## Bi1 Sb3 Se6, two-dimensional crystal
GGA-PBEsol results
electron affinity (EA): 4.98 eV

## indium gallium selenide InGaSe2, two-dimensional crystal, under an in-plane biaxial strain of +2.25%
GGA-PBEsol results
remark: doubtful
electron affinity (EA): 4.67 eV

## Sb2 Se2 Te1, two-dimensional crystal, uniaxial strain of +1.5% in the sheet plane, transverse to the shortest primitive vector
r²SCAN results
electron affinity (EA): 4.75 eV

## Ge1 Hf1 Si1 Te8 Ti1, two-dimensional crystal
r²SCAN results
remark: doubtful
electron affinity (EA): 4.09 eV

## WMoS4, sheet, +0.75% biaxial strain in its plane
HSEsol results
electron affinity (EA): 3.99 eV

## HfSnS4, sheet
GGA-PBE results
electron affinity (EA): 6.25 eV

## BiSbSTe2, sheet
PBEsol+D3(BJ) results
remark: doubtful
electron affinity (EA): 4.05 eV

## Al1 As2 I2 Nb1, two-dimensional crystal
GGA-PBE results
remark: doubtful
electron affinity (EA): 5.14 eV

## Bi1 Ge1 Sb1 Te4, two-dimensional crystal, uniaxial strain of -1.5% parallel to the shortest primitive vector
DFT-LDA results
remark: doubtful
electron affinity (EA): 4.11 eV

## Hf2S3Se, sheet
GGA-PBE results
electron affinity (EA): 5.08 eV

## S3 Sc4 Se3, two-dimensional crystal
SCAN results
electron affinity (EA): 5.03 eV

## Bi2InSbTe6, sheet, +1% biaxial strain in its plane
PW91 results
remark: doubtful
electron affinity (EA): 4.97 eV